First-principles data

AlCo4Fe [C2/m, #12] / r2SCAN / volume 11.4 A^3/atom